Computed values

| Compound | Space group | Case | Method | Remark | Result |
|---|---|---|---|---|---|
| non-crystalline Ga<sub>2</sub>O<sub>3</sub> | - | Ga atom (neighbours O at 1.87, 1.89, 1.89, 1.91 and 2.16 Å; nearest metal Ga at 2.80 Å; 4.59 Å from the defect) at an O vacancy (charge +1; the missing O was bonded to 3 Ga; nearest metals Ga at 1.7 Å, Ga at 2.3 Å, Ga at 3.1 Å, Ga at 3.3 Å and Ga at 3.6 Å) | r²SCAN | not checked against measurements; a learned potential made the glass; this method's Ga and In couplings were 30 to 70% too small in two measured radicals; the isotropic part lacks core polarization; this form is never the stable one in HSE06 | A<sub>iso</sub>(⁶⁹Ga) 48.6 MHz; smallest-magnitude ⁶⁹Ga A-tensor principal value 46.7 MHz; intermediate-magnitude principal value of the ⁶⁹Ga hyperfine tensor 47.2 MHz; ⁶⁹Ga HFC tensor principal value of greatest magnitude 51.9 MHz |
| H_ad–Pt_Mo complex, free-standing 2H-phase MoS<sub>2</sub> single layer | - | - | r2SCAN+rVV10 + SOC | such values missed their lab check | trap level E<sub>t</sub> − E<sub>v</sub> (0/-) 1.30 eV; trap depth E<sub>c</sub> − E<sub>t</sub> (0/-) 0.42 eV; (0/-1) charge transition level relative to the vacuum level -4.82 eV |
| metal-to-metal interface of fcc Ir(001) with an interfacial C dose of 6.8 × 10¹⁴ at/cm² | - | bottom layer named first, in-plane close-packed directions parallel | r2SCAN + Landauer transport | this method missed its lab check on sharp joins of pure metals; an idealized interface | area-normalized resistance 0.265 fΩ m²; mean probability of electron backscattering at the interface 34.8 %; G/A (Landauer) 1.315 ×10¹⁵ S/m² |
| SiO<sub>2</sub>(101) (α-cristobalite) with a surface hydroxyl density of 4.9 nm⁻² in the form of single silanols | - | etch step (*O)3Si(OH) + HBr(g) → (*O)3SiBr + H2O(g) (HBr replacing OH), 1.63 nm² surface cell | r2SCAN+rVV10 | this method missed its lab check on barriers | activation barrier relative to the adsorbed state 1.01 eV; E<sub>TS</sub> relative to the separated reactants 0.61 eV; activation energy of the reverse reaction, measured from the adsorbed products 0.85 eV |
| rutile SnO<sub>2</sub> | - | Si<sub>Sn</sub> center, defect charge q = 0, orientation-averaged | r2SCAN + T-matrix and Boltzmann transport | this method missed its lab check | phononic thermal conductivity at 300 K with 1 × 10¹⁷ defects per cubic centimeter 47.1 W/m·K; 300 K lattice thermal conductivity at a defect density of 1E18 cm-3 47.0 W/m·K; 300 K lattice thermal conductivity at a defect density of 1E19 cm-3 45.9 W/m·K; phononic thermal conductivity at 300 K with 1 × 10²⁰ defects per cubic centimeter 38.3 W/m·K; κ<sub>ph</sub> (T = 300 K, n<sub>def</sub> = 1 × 10²¹ cm⁻³) 20.1 W/m·K |
| non-crystalline InGaZnO<sub>4</sub> | - | Zn atom (bonded to 4 O; 3.55 Å from the defect) at an O vacancy holding one H (charge -1; as H on metal; the missing O was bonded to 2 Ga and 1 Zn; nearest metals In at 2.0 Å, In at 2.1 Å, In at 2.4 Å, Ga at 2.8 Å and Ga at 3.5 Å) | r²SCAN | such values missed their lab check; a learned potential made the glass; it may ionize in a larger cell; metals trap two of the electrons, and in HSE06 such forms are almost never as stable as charge +1 | nuclear quadrupole coupling constant C_Q of ⁶⁷Zn 24.6 MHz; η<sub>Q</sub> 0.77 |
| reaction of H<sub>3</sub>PO<sub>4</sub>(aq) with the low-k SiOCH model cluster Si(CH<sub>3</sub>)(OH)<sub>2</sub>-OSi(OH)<sub>3</sub> that cleaves the Si–O bond | - | 3 additional explicit H₂O, etchant at 1 mol L⁻¹, associative reaction path | LC-ωPBE-D3(BJ)/SMD//B3LYP-D4 | this method missed its lab check; in ωB97M-V/SMD it lies below a neighboring minimum, so is no barrier from that side | Gibbs free energy change at 25 °C from the separated reactants to transition state 1 (Si-O bond-forming step) 74.1 kJ mol⁻¹ |
| CHCHCCHCHCHC adsorbate on Rh(111) | - | - | rev-vdW-DF2 | - | total net Bader charge summed over the adsorbate atoms -0.69 e; work function change upon adsorption at one adsorbate per 1.01 nm² -0.91 eV; highest harmonic vibrational frequency of the adsorbate 3069 1/cm |
| gaseous GeCl2(OiPr) | - | name: dichloro(isopropoxo)germanium | r2SCAN-D4//ωB97X-D3(BJ) | not checked against measurements; the ion is at best metastable | adiabatic IE 7.91 eV |
| bare Mo(110) | - | reaction [C6H5N]H* + MoCp2H2 → [C6H5N]MoH(C5H5)2* + H2 (MoCp2H2 = bis(cyclopentadienyl)dihydridomolybdenum) at a full inhibitor layer of aniline (bound by aniline → C6H6N* + ½ H2; 2.6 per nm²), 1.54 nm² cell, gas at 10 Pa | transition-state theory on optB88-vdW//r2SCAN+rVV10 | not checked against measurements; from a constrained structure, not a true saddle; with estimated vibrations | log10 of the rate constant from the adsorbed state in s⁻¹ at 250 °C -17.7 |
| 4H-SiC | P63mc | interstitial C, 4H polytype, charge +1, spin 1/2, about C1 symmetry, nucleus: Si with 4 C at 1.83 to 1.88 Å, 2.58 Å from the atom with the most spin, mean of 2 alike | PBEsol on HSE06 geometries | the isotropic part lacks core polarization | ²⁹Si a<sub>iso</sub> -70.7 MHz; anisotropic ²⁹Si hyperfine constant b (A∥ = a + 2b) -7.00 MHz |
| monoclinic ZrO<sub>2</sub> | P2<sub>1</sub>/c | Si<sub>Zr</sub> center, charge -1, spin 1/2, about C1 symmetry, nucleus: O with 1 Si at 1.69 Å and 2 Zr at 2.15 to 2.16 Å, 1.69 Å from the atom with the most spin | PBEsol on HSE06 geometries | - | ¹⁷O Fermi contact term -27.5 MHz; ¹⁷O dipolar hyperfine coupling T (A∥ = a<sub>iso</sub> + 2T) -7.53 MHz; ¹⁷O quadrupole coupling constant 2.11 MHz; integrated spin magnetization in the atom's Voronoi volume 0.047 electrons |
| atomic Cl adsorbed on GaN(0001), with three F for every four top Ga atoms | - | surface coverage 0.95 /nm² | r2SCAN+rVV10 | a self-trapped state could be lower; the gap nearly closes, so it's sensitive to the cell and method; the slab has an unscreened polarization field; a bond of the surface opens | q<sub>ads</sub> (Bader, net) -0.58 e; adsorption-induced change in vacuum level, ΔE<sub>vac</sub> -0.41 eV; absolute net spin population of the adsorbate from Hirshfeld analysis 0.00 μB |
| the aqueous oxidation of the Ge-H bond of Ge(GeH3)2F-H (a cluster model of germanium) by peracetic acid | - | 3 further explicit waters, etchant at 1 mol/L, multistep oxidation | LC-ωPBE-D3(BJ)/SMD//B3LYP-D4 | this method missed its lab check; no saddle was found, so a constrained structure stands in for it | Gibbs free energy change at 25 °C from the separated reactants to transition state 1 (Ge-O bond-forming step) 29.3 kJ mol⁻¹ |
| reaction Ru(cyclo[CCHCHCHCHCH])(chd)* → Ru(chd)* + cyclo[CCHCHCHCHCH]* on Ru/Si-terminated CsCl-type RuSi(110) | - | chd: 1,3-cyclohexadiene | r2SCAN+rVV10//rev-vdW-DF2 | the same calculation in rev-vdW-DF2 missed its lab check | E<sub>a</sub> from the adsorbed reactant 0.92 eV |
| substitutional Al on the Ir site at the 52.2° Σ75 (3 -4 0)/(2 -11 10) asymmetric grain boundary in CsCl-type IrAl | - | antisite coverage 5.95 atoms/nm², most stable arrangement identified | LAK + Landauer transport | the same calculation in r2SCAN missed its lab check on pure metals' clean boundaries; a lower structure may exist; may not be converged | area-normalized resistance 18.0 fΩ m²; mean probability of electron backscattering at the interface 83.5 %; G/A (Landauer) 0.04640 ×10¹⁵ S/m² |
| IrMo<sub>2</sub>B<sub>2</sub> | Pnnm | r2SCAN-optimized geometry with lattice parameters c < a < b | r2SCAN + SOC + Boltzmann transport with a constant mean free path | the same calculation in r2SCAN missed its lab check; the mean Hall coefficient's sign depends on the scattering that is assumed | apparent carrier density 1/(e·abs(⟨R<sub>H</sub>⟩)) at 295 K 3.59 ×10²² cm⁻³; Hall mobility μ<sub>H</sub> at 295 K per nanometer of mean free path 1.01 cm²/(V s) |
| amorphous In-Ga-Zn-O (In:Ga:Zn = 3:1:1) | - | O atom (bonded to 2 In, 1 Ga and 1 Zn; 3.59 Å from the defect) at interstitial H (charge +1; as a hydroxyl; nearest metals In at 2.6 Å, In at 2.7 Å, In at 2.8 Å, Ga at 2.8 Å and In at 3.0 Å) | LAK on r2SCAN geometries | such values missed their lab check; a learned potential made the glass | electric quadrupole coupling constant C_Q of the O-17 nucleus 1.64 MHz |
| bare W(110) | - | tetrakis(dimethylamido)molybdenum adsorbed, 1.13 nm² cell | r2SCAN+rVV10 | a lower, reacted state exists; the adsorbed molecule has a nearly broken bond | molecular adsorption energy (negative if bound) -4.86 eV |
| wurtzite GaN alloyed with Sr and Ge at 12.5% and 12.5% of the cation sites, respectively | - | relaxed lattice parameters and positions (zero stress), one Ga<sub>36</sub>Sr<sub>6</sub>Ge<sub>6</sub>N<sub>48</sub> SQS, no configurational averaging | HSE06 | this method missed its lab check | theoretical band gap (counting any defect levels) 1.78 eV |
| gaseous Zr(O)H2 | - | name: dihydridooxozirconium | ωB97M-V without VV10//ωB97X-D3(BJ) | - | permanent dipole moment (PDM) 5.13 D |
| reaction 2 Ru(dmbd)(CO)3(g) + 3 SiH2I2(g) → Ru2Si3(s) + 6 C2H2(g) + 6 CO(g) + 7 H2(g) + 3 I2(g) | - | dmbd: 2,3-dimethylbutadiene | CCSD(T) with measured sublimation enthalpies and rev-vdW-DF2's formation energy of the solid | - | change in enthalpy on reaction, ΔH, at 298 K 17.70 eV |
| wurtzite-structure GaN with 25% of its cation sites occupied by Sc | - | (0001) thin film, in-plane biaxial strain -2%, one Ga<sub>36</sub>Sc<sub>12</sub>N<sub>48</sub> quasirandom supercell, homogeneous ferroelectric switching along the path through the planar h-BN-like configuration | HSE06 on r2SCAN+rVV10 geometries | - | theoretical band gap (at the transition state) 3.45 eV |
| nitrided SiO2 on Si(001) | - | Si atom (bonded to 3 O at 1.60 to 1.63 Å and 1 S at 2.10 Å; bonded to the added S; 2.2 Å into the amorphous SiO2 from the interface) at an N dangling bond (backed by two Si) with S in place of the N (charge 0; 2.1 Å into the amorphous SiO2 from the interface) in a stack | HSE06 | one small model of the interface | ground-state intrinsic atomic orbital charge q<sub>IAO</sub> of Si 1.61 e |
| amorphous In-Ga-Zn-O (In:Ga:Zn = 1:4:1) | - | O atom (bonded to 1 In and 2 Ga; 1.68 Å from the defect) at interstitial H (charge -1; as a hydroxyl; nearest metals Ga at 2.4 Å, Ga at 2.5 Å, In at 2.6 Å, Ga at 2.7 Å and In at 2.9 Å) | r²SCAN | such values missed their lab check; a learned potential made the glass; metals trap two of the electrons, and in HSE06 such forms are almost never as stable as charge +1; includes a lasting rearrangement of the glass | electric quadrupole coupling constant C_Q of the O-17 nucleus 5.42 MHz; η<sub>Q</sub> 0.17 |
| H-passivated Si(111) (one H per top-layer Si) after substitution of Br for H at 5.2 nm⁻² | - | recoil ejection of SiBr from the surface, SiBr group with 3 Si–Si bonds to the solid and its Si at 2.23 Å below the outermost atom, launched as a whole along the outward normal, 1.15 nm² surface cell, T = 0 K | RPBE on r2SCAN geometries | the same calculation in r2SCAN missed its lab check on differences between elements' cohesive energies | energy required to fully detach neutral SiBr without re-optimisation of either fragment 5.06 eV |
| full-Heusler InTiNi<sub>2</sub> | - | geometry optimized at the r²SCAN level | PBEsol | the lattice has imaginary phonons at 295 K in one or more functionals | product of bulk resistivity and electron mean free path, ρ₀λ, for constant mean free path 10.4 ×10⁻¹⁶ Ω m² |
| H<sub>3</sub>PO<sub>4</sub>-mediated Si–N bond cleavage in the Si(NH<sub>2</sub>)<sub>3</sub>-N(SiH<sub>3</sub>)<sub>2</sub> cluster model of SiN_x in water | - | 3 additional explicit H₂O, etchant at 1 mol L⁻¹, associative reaction path | LC-ωPBE-D3(BJ)/SMD//B3LYP-D4 | this method missed its lab check | ΔG(separated reactants → reactant complex) at 25 °C -6.3 kJ mol⁻¹; Gibbs free energy change at 25 °C from the separated reactants to transition state 1 (Si-O bond-forming step) 4.5 kJ mol⁻¹; Gibbs free energy at 25 °C of adduct intermediate Int1 referenced to the infinitely separated reactants -29.3 kJ mol⁻¹; ΔG(TS2, 2 H transfers) vs. separated reactants at 25 °C -14.0 kJ mol⁻¹; Gibbs free energy of the second intermediate (adduct) relative to the separated reactants at 25 °C -74.6 kJ mol⁻¹; G(TS3, 2 H transfers) − ΣG(isolated reactants) at 25 °C -37.3 kJ mol⁻¹ |
| the reaction Al(CH3)3* + RhCl(CO)2* → Al(CH3)3Cl* + Rh(CO)2* on Al/Rh-terminated RhAl(110) | - | - | harmonic transition-state theory on r2SCAN+rVV10//rev-vdW-DF2 | the same calculation in rev-vdW-DF2 missed its lab check on barriers | log10 of the forward rate coefficient in s⁻¹ per surface site at 200 °C, for unit coverages of the reactants 10.3; log10 of the forward rate coefficient in s⁻¹ per surface site at 300 °C, for unit coverages of the reactants 10.8; log10 of the forward rate coefficient in s⁻¹ per surface site at 400 °C, for unit coverages of the reactants 11.1 |
| Nb5N6 | P63/mcm | r2SCAN structure | r2SCAN + Boltzmann transport with a constant mean free path | this method missed its lab check; a component's sign depends on the scattering that is assumed | ordinary low-field Hall coefficient R<sub>H</sub> for B ∥ a at 295 K (negative for electrons) -6.87 ×10⁻¹⁰ m³/C; normal Hall coefficient at 295 K in a weak magnetic field parallel to c (negative for n-type conduction) 2.26 ×10⁻¹⁰ m³/C; direction-averaged ordinary low-field Hall coefficient R<sub>H</sub> at 295 K (negative for electrons) -3.83 ×10⁻¹⁰ m³/C |
| the gas-phase dissociative ionization e⁻ + CF3SF5 → SF4CF3⁺ (as loosely held pieces) + F + 2 e⁻ | - | parent molecule: trifluoromethylsulfur pentafluoride | B2GP-PLYP-D3(BJ)//ωB97X-D3(BJ) | not checked against measurements | thermodynamic energy threshold E<sub>thr</sub> at 0 K 10.85 eV |
| second transition state in the aqueous cleavage of the Si-Si bond of Si(OSiH3)(SiH3)(OH)-SiH3 (a cluster model of silicon with oxygen) by HF | - | 3 further explicit waters, etchant at 1 mol/L, associative path; at this point: Si-Si breaks and 3 H transfers | B3LYP-D4/C-PCM | - | d(Si–Si) for the bond to the leaving group 3.489 angstrom; magnitude of the unstable-mode frequency 67 1/cm |